First-principles data

| crystal | case | theory | remark | result |
|---|---|---|---|---|
| B_Si near the interface of an a-SiO2 layer on a-InGaZnO4 (model #2) | z = 3.0 Å into amorphous SiO2, with z = 0 at interface 1 | HISS | one site in one model; the same calculation in HSE06 missed its lab check | (+1/0) charge transition level above the VBM of amorphous InGaZnO4 0.90 eV |
| H-decorated O vacancy near the interface of amorphous Al2O3 on amorphous InGaZnO4 | z = 2.0 Å into amorphous Al2O3, with z = 0 at interface 2 | TASK | one site in one model; the passivant doesn't stay bonded at the defect; a nearby site is lower; a lower state of another sort isn't counted; includes a wider rearrangement of the stack; the same calculation in HSE06 missed its lab check | (+3/+1) charge transition level above the VBM of amorphous InGaZnO4 2.14 eV |
| near-interface oxygen vacancy in the a-HfO2/a-InGaZnO4 stack with 2 Y substituted for 2 Hf next to the vacancy | z = 0.0 Å into amorphous HfO2, with z = 0 at interface 1 | TASK | one site in one model; a metastable level in HSE06; includes a wider rearrangement of the stack; the same calculation in HSE06 missed its lab check | (-1/-2) charge transition level above the VBM of amorphous InGaZnO4 1.87 eV |